{"formula": "CaNi2Pd", "sg": "R-3m, no. 166", "xc": "r²SCAN", "Ni–Ni nearest-neighbor distance [angstrom]": 2.49, "shortest Ni–Pd distance [angstrom]": 2.54, "shortest Ca–Ni distance [angstrom]": 2.90, "shortest Ca–Pd distance [angstrom]": 2.90}
{"formula": "C11H21N3", "sg": "Cc", "xc": "r2SCAN+rVV10", "shortest H–N distance [angstrom]": 1.01, "shortest C–H distance [angstrom]": 1.09, "shortest C–N distance [angstrom]": 1.30, "C–C nearest-neighbor distance [angstrom]": 1.35}